Simulation summary

We ran r2SCAN on HSE06 geometries on antimony at the nitrogen position in alpha-gallium mononitride (charge +1, spin 1/2, about C1 symmetry, nucleus: Ga with 3 N at 1.89 to 1.91 Å and 1 Sb at 2.48 Å, 2.48 Å from the atom with the most spin) and found that its ⁶⁹Ga quadrupole coupling constant is 49.3 MHz and its site spin magnetisation (Voronoi-cell integration) is 0.100 electrons.